compound & case & functional & remark & overall ΔE per removed atom [eV] \\
\hline
α-AlF$_3$(01-12) with a single AlF$_3$ ad-unit & reaction Al* + 3 F* + 3 C2H6(g) → Al(C2H5)3(g) + 3 HF(g) at the added Al atom (originally bonded to 5 F), 1.92 nm² cell & ωB97M-V//r2SCAN+rVV10 & r2SCAN+rVV10 missed its lab check on which materials etch & 9.40 \\
amorphous HfO2 with 6.7 F per nm² & reaction Hf* + 4 F* + SiH4(g) → Hf vacancy + HfHF3(g) + SiH3F(g) at a top Hf atom (originally bonded to 5 F and 1 O), 1.19 nm² cell & rev-vdW-DF2//r2SCAN+rVV10 & r2SCAN+rVV10 missed its lab check on which materials etch; one patch of a glass that a learned potential made; the surface is metastable, as it has a lower form & 4.39 \\
HfF$_4$ in the amorphous phase & reaction Hf* + 4 F* + pyridine(g) → Hf vacancy + HfF4(py)(g) (py = pyridine) at a top Hf atom (originally bonded to 6 F), 1.39 nm² cell & RPBE//r2SCAN+rVV10 & not checked against measurements; one site of one small amorphous model & 0.02 \\
bare (0001) surface of α-Al$_2$O$_3$ & reaction Al* + 3 CF3COOH(g) → Al vacancy holding 3 H + Al(CF3COO)3(g) at a top Al atom (originally bonded to 3 O), 1.37 nm² cell & HSE06-D3(BJ)//r2SCAN+rVV10 & r2SCAN+rVV10 missed its lab check on which materials etch & -1.69 \\